Ca₂PtAu in Fm3̄m, No. 225 / r2SCAN / perceptual lightness L* 83 / CIE a* 1 / b* value 6 / CIELAB chroma C* 6
C₁₆H₁₂FNO₃ in P1̄, No. 2 / r2SCAN+rVV10 / average Bader volume of C 9.5 Å^3 / average Bader volume of H 5.6 Å^3 / average Bader volume of O 16.6 Å^3 / average Bader volume of N 14.4 Å^3 / average Bader volume of F 16.6 Å^3
PdAuAl in P1̄, No. 2 / r2SCAN / volume per atom 15.5 A^3/atom
V₂Fe₃Si in P6₃/mmc, No. 194 / r2SCAN / slope of ln(magnetic moment) vs. ln(volume) 2.97 / bulk modulus (K) 155 GPa
Y₆MgSe₈ in Fm3̄m, No. 225 / r2SCAN+rVV10 / interband part of Im ε(ω) at a photon energy of 3 eV 0.34 / interband part of Im ε(ω) at a photon energy of 5 eV 7.9
RbNTeO₃F₄ in P1̄, No. 2 / r2SCAN / average Bader volume of Rb 26.5 Å^3 / average Bader volume of N 5.6 Å^3 / average Bader volume of Te 15.5 Å^3 / average Bader volume of O 15.9 Å^3 / average Bader volume of F 16.1 Å^3
Nb₉Pt₄Ge in I4/mcm, No. 140 / r2SCAN / reflectance at 450 nm 58 % / reflectance at 550 nm 61 % / reflectance at 633 nm 63 % / reflectance at 650 nm 64 %
LaIrC₂ in Amm2, No. 38 / r2SCAN / volume-specific absorption cross-section σ_abs/V of a small sphere in H₂O (400–700 nm) 12 μm²/μm³ / volume-specific absorption cross-section σ_abs/V of a small sphere in H₂O (700–1350 nm) 2.1 μm²/μm³
Li₃Ba₂HgSb₄ in P4̄m2, No. 115 / r2SCAN+rVV10 / total DOS at the Fermi energy calculated with SOC 0.09 per eV per atom
Ca2AgCoN2 in Pmmm / HSE06 / theoretical band-gap energy 1.05 eV
Ra₂NbMoO₆ in Fm3̄m, No. 225 / r2SCAN+U / net magnetization 0.00 μ_B/atom
Ni₂AuSi₄ in R3̄m, No. 166 / r2SCAN / bulk modulus K 162 GPa